DFT results

* MoSnS4 [I-4]: PET-MAD-S 1.6+D3(BJ) (machine-learned potential) formation energy per atom -0.4 eV per atom
* Pd2SbSiSr [No. 107]: r2SCAN+SOC formation energy per atom -0.8 eV per atom